Calculated properties

PBE predicts that Mn2HgSn (Pmmm) (biaxially strained by +1.5% in the (100) plane) has a first-shell Sn bond distance (max.) of 3.110 angstrom and an ε⊥ (normal to the (100) plane) of -1.645 %.
PBE predicts that Ni3Cu3Sn2 (Pm) (-1.5% biaxial strain in the (001) plane) has a first-shell Sn bond distance (max.) of 2.786 angstrom and an ε⊥ (normal to the (001) plane) of 1.800 %.
r²SCAN+rVV10 gives ordered Sn0.75Ge0.25Se (Pm) (biaxially strained by +1% in the (001) plane) a first-shell Sn bond distance (max.) of 2.794 angstrom and an ε⊥ (normal to the (001) plane) of -0.552 %.
r2SCAN gives SiSn (Cm) (+0.75% uniaxial strain along [010]) a first-shell Sn bond distance (max.) of 2.823 angstrom and an average transverse strain of -0.158 %.